When Sr4Se3S (R-3m) is calculated with DFT-HSE06, the computed band gap is 3.09 eV.
We ran DFT-HSE06 on Gd2GeMoO8 (I-4) and found that its computed band gap is 3.88 eV.
We ran DFT-HSE06 on Rb3LiSe2 (Ibam) and found that its computed band gap is 2.66 eV.
We ran DFT-HSE06 on NaInSiS4 (Cmcm) and found that its computed band gap is 2.59 eV.
When Cs2YPaS4 (P2/m) is calculated with DFT-HSE06, the computed band gap is 0.00 eV.
When Ba2NiUO6 (Fm-3m) is calculated with DFT-HSE06, the computed band gap is 3.24 eV.
We ran DFT-HSE06 on BaUP2S8 (P42/mbc) and found that its computed band gap is 2.58 eV.
When Cu2MgAlS4 (I-42m) is calculated with DFT-HSE06, the computed band gap is 0.00 eV.
We ran DFT-HSE06 on Cu3(P2O7)2 (P21/c) and found that its computed band gap is 0.26 eV.
We ran DFT-HSE06 on Sr8As5Br (I-4) and found that its computed band gap is 1.88 eV.
When Rb3Tb2DyO6 (C2/m) is calculated with DFT-r2SCAN (remark: 4f levels left out), the computed band gap is 4.06 eV.
When Y15HfO24 (C2) is calculated with DFT-HSE06, the computed band gap is 0.00 eV.
When Na2VOF5 (P1) is calculated with DFT-HSE06, the computed band gap is 4.97 eV.
We ran DFT-HSE06 on K3Y2SbTe6 (C2/m) and found that its computed band gap is 2.46 eV.
When Tl3Bi3VS8 (R-3m) is calculated with DFT-HSE06, the computed band gap is 0.00 eV.
We ran DFT-r2SCAN on BaPdO2 (Cmcm) and found that its computed band gap is 1.03 eV.